Calculated properties

We ran r2SCAN+rVV10 on ZrB₁₂ (110) on Ba₂TiO₄ (101̄) and found that its shortest interatomic distance across the interface is 1.47 Å and its interfacial dipole is 2.95 eV.
We ran r2SCAN with HSE06 band edges on a La₃Te₄/InAlAs₂ (001) Schottky contact (remark: this method failed its lab check) and found that its n-SBH is 0.42 eV and its p-SBH is 0.94 eV.
When P4/mbm Ta3B2(110) on Pnma YScO3(100) is calculated with r2SCAN+rVV10, the shortest interatomic distance across the interface is 2.09 Å and the interfacial dipole is 2.08 eV.
When Yb3Si5 on AlAs(001) is calculated with r2SCAN with HSE06 band edges (remark: this method failed a lab check: a barrier's change between two contacts on one III–V crystal; this method failed a lab check: a barrier's change between two nitrides or other such compounds on Si or Ge), the n-SBH is 0.24 eV and the p-SBH is 1.75 eV.
We ran r2SCAN+rVV10 with HSE06 band edges on a film of RuAl (110) on cubic CdS (110) (remark: this method failed a lab check: a barrier's change between two metals on one substrate) and found that its n-SBH is -0.04 eV and its p-SBH is 2.15 eV.
We ran HSE06 + spin-orbit coupling on the junction between Al₀.₅₆₂₅Ga₀.₄₃₇₅As₀.₃₁₂₅Sb₀.₆₈₇₅ and InAs on InAs(001) and found that its CBO (second layer relative to the first layer) is -1.067 eV, its VBO (first layer relative to the second layer) is 0.272 eV, its computed bandgap of the first layer is 1.095 eV and its computed bandgap of the second layer is 0.300 eV.
When NiSb₂ (010) on bixbyite-type Pr₂O₃ (110) is calculated with r2SCAN+rVV10, the shortest interatomic distance across the interface is 1.99 Å and the interfacial dipole is 1.64 eV.
We ran r2SCAN+rVV10 on Zr (0001) on Li₃NbO₄ (110) and found that its shortest interatomic distance across the interface is 2.16 Å and its interfacial dipole is 2.03 eV.
We ran r2SCAN+rVV10 on the interface between Sn (100) and YF₃ (010) (remark: this method failed a lab check: a work of adhesion's change between two substrates) and found that its work of separation is 0.29 J/m², its effective work of adhesion min(W_sep, 2γ_metal) is 0.29 J/m² and its equilibrium contact angle is 121 deg.
When Cmcm NiB(010) on P3121 B2O3(01-11) is calculated with r2SCAN+rVV10, the shortest interatomic distance across the interface is 2.43 Å and the interfacial dipole is 0.68 eV.
We ran r2SCAN+rVV10 with HSE06 band edges on a film of Y₂C₃ (110) on Ca₃PN (110) (remark: this method failed a lab check: a barrier's change between two metals on one substrate) and found that its n-SBH is 0.79 eV and its p-SBH is 0.82 eV.
We ran r2SCAN+rVV10 on Ga₃PO₇ (112̄0) on LiO (101̄2) and found that its work of separation is 1.77 J/m², its shortest interatomic distance across the interface is 1.78 Å and its interfacial dipole is 2.01 eV.
We ran r2SCAN+rVV10 on P213 RhSi(110) on Pna21 ZnCl2(010) and found that its shortest interatomic distance across the interface is 2.11 Å and its interfacial dipole is -1.17 eV.
When Nb₂O₅ (100) on Ta₂O₅ (100) is calculated with r2SCAN+rVV10, the work of separation is 2.44 J/m², the shortest interatomic distance across the interface is 2.11 Å and the interfacial dipole is -0.19 eV.
When an Y₃Al₅O₁₂ (110)/Pb₂OClF (001) heterostructure is calculated with r2SCAN+rVV10 with HSE06 band edges, the VBO (film relative to the substrate) is 0.00 eV and the CBO (film relative to the substrate) is 2.91 eV.
When P4/nmm LaCuOS(001) on Cm InGa3N4(010) [wurtzite (11-20)] is calculated with r2SCAN+rVV10 with HSE06 band edges, the VBO (film relative to the substrate) is 0.36 eV and the CBO (film relative to the substrate) is 1.03 eV.
We ran a dielectric-dependent hybrid + spin-orbit coupling on the junction between β-Al₀.₇₅In₀.₅Ga₀.₇₅O₃ and β-Al₀.₇₅In₀.₂₅GaO₃ on β-Ga₂O₃(001) (remark: this method failed a lab check: barrier for holes) and found that its VBO (first layer relative to the second layer) is 0.154 eV.
When Fe₂B (101) on TlI (010) is calculated with r2SCAN+rVV10, the shortest interatomic distance across the interface is 2.72 Å and the interfacial dipole is 0.55 eV.
When LaSi2 on InGaP2(001) is calculated with r2SCAN with HSE06 band edges (remark: this method failed a lab check: a barrier's change between two contacts on one III–V crystal; this method failed a lab check: a barrier's change between two nitrides or other such compounds on Si or Ge), the n-SBH is 0.76 eV and the p-SBH is 0.97 eV.
We ran r2SCAN meta-GGA on PtZn on Si(001) and found that its interface energy E_int is 0.23 J/m².
When a-Nb₀.₈Sr₀.₂O₁.₆N₀.₄ on top of GaN is calculated with dielectric-dependent PBE0 (remark: a learned potential made the glass), the computed insulator band gap is 4.072 eV.
We ran r2SCAN+rVV10 with HSE06 band edges on a film of TiSi₂ (001) [Cmcm] on HgCdO₂ (111̄) (remark: this method failed a lab check: a barrier's change between two metals on one substrate) and found that its n-SBH is 0.41 eV and its p-SBH is 1.44 eV.
We ran r2SCAN+rVV10 with HSE06 band edges on P21/m HfS3(001) on F-43m CdTe(110) and found that its VBO (film relative to the substrate) is -1.33 eV and its CBO (film relative to the substrate) is -0.68 eV.
We ran r2SCAN+rVV10 on TbPO₄ (100) on InSe (0001) [P6₃/mmc] and found that its work of separation is 0.30 J/m², its shortest interatomic distance across the interface is 3.06 Å and its interfacial dipole is -0.02 eV.